DFT results

B2 La3 Pt9 Zn1 (No. 164) / OFR2 / electronic DOS in a window of about ±0.4 eV centered on the Fermi energy: 0.238 states/eV per atom